According to rev-vdW-DF2, Cs2AgPbBrCl5 [I4, no. 79] (remark: doubtful: it includes the strain energy of another functional's geometry) has an energy of mixing from Cs2AgPbCl6 and Cs2AgPbBr6 in the I4/m structure of 2.923 meV/atom.